{"compound": "K₅Ba₂Sb₃", "space_group": "I4/mmm", "method": "PET-MAD-S 1.6 (machine-learned potential)", "volume [Å³ per atom]": 44.3}
{"compound": "TaNbN2", "space_group": "P-6m2", "method": "SevenNet-0 (machine-learned potential)", "volume [Å³ per atom]": 11.0}
{"compound": "Sc₂VN₃", "space_group": "P-3m1", "method": "PET-MAD-S 1.6 (machine-learned potential)", "volume [Å³ per atom]": 10.2}
{"compound": "Zn₆Te₃S₂Se", "space_group": "P-4m2", "method": "Stillinger-Weber (force field)", "volume [Å³ per atom]": 24.7}
{"compound": "SrCaTiSnO₆", "space_group": "Pmmm", "method": "BLYP", "volume [Å³ per atom]": 13.4}
{"compound": "Li2AgAuO2", "space_group": "Fmmm", "method": "DFT (PBEsol)", "volume [Å³ per atom]": 13.1}
{"compound": "InAlSeTe", "space_group": "Pm", "method": "r2SCAN+D4", "volume [Å³ per atom]": 30.5}
{"compound": "PtNiGeSi", "space_group": "Pmn2₁", "method": "DFT (PBEsol)", "volume [Å³ per atom]": 14.1}